Computed values

With DFT (r2SCAN), we obtain for the Ti2NbC(100) surface (#12) (9.9 Å film) a density of states within about 0.2 eV of the Fermi level of 1.013 states/eV per atom.